{"formula": "gas-phase dissociative ionization e⁻ + SiH2(iPr) → SiH2 + iPr⁺ + 2 e⁻", "xc": "B2GP-PLYP-D3(BJ)//ωB97X-D3(BJ)", "remark": "not checked against measurements", "0 K thermochemical threshold energy [eV]": 9.80}
{"formula": "electron-attachment-induced NH2 loss from gas-phase Y(NH2)3 giving Y(NH2)2⁻", "xc": "CCSD(T)//ωB97X-D3(BJ)", "remark": "not checked against measurements", "0 K thermochemical threshold energy [eV]": 3.25}
{"formula": "the gas-phase ion-pair formation e⁻ + Se(OH)(OMe) → Se(OMe)⁺ + OH⁻ + e⁻", "xc": "B2GP-PLYP-D3(BJ)//ωB97X-D3(BJ)", "remark": "not checked against measurements", "0 K thermochemical threshold energy [eV]": 9.71}
{"formula": "gas-phase negative ion formation via e⁻ + SiClBr2 → SiBr2⁻ + Cl", "xc": "r2SCAN-D4//ωB97X-D3(BJ)", "remark": "not checked against measurements", "0 K thermochemical threshold energy [eV]": 1.55}
{"formula": "the gas-phase dissociative ionization e⁻ + Co(CO)(NO)(CNMe) → Co(CO)(CNMe) + NO⁺ + 2 e⁻", "case": "CNMe: methyl isocyanide", "xc": "PBE0-D3(BJ)//ωB97X-D3(BJ)", "remark": "not checked against measurements; the double hybrid and the other functionals disagree", "0 K thermochemical threshold energy [eV]": 11.37}
{"formula": "reaction CHCl(g) + e⁻ → CCl(g) + H⁻(g)", "xc": "ωB97M-V//ωB97X-D3(BJ)", "remark": "not checked against measurements; a ground state's spin is unsure", "0 K thermochemical threshold energy [eV]": 2.61}
{"formula": "gas-phase negative ion formation via e⁻ + CCl2I2 → CClI2⁻ + Cl", "xc": "CCSD(T)//ωB97X-D3(BJ)", "remark": "not checked against measurements", "0 K thermochemical threshold energy [eV]": 0.45}
{"formula": "gas-phase negative ion formation via e⁻ + ZrF4(CO) → ZrF3(CO)⁻ + F", "xc": "B2GP-PLYP-D3(BJ)//ωB97X-D3(BJ)", "remark": "not checked against measurements", "0 K thermochemical threshold energy [eV]": 4.87}